Computed values

FeSbTe (space group P21/c) / r²SCAN / minimal coincident interface area (MCIA) with InP(001) at 2% tolerance 227 Å² / in-plane strain for the best simple epitaxial match to (001)-oriented InP 7.3 %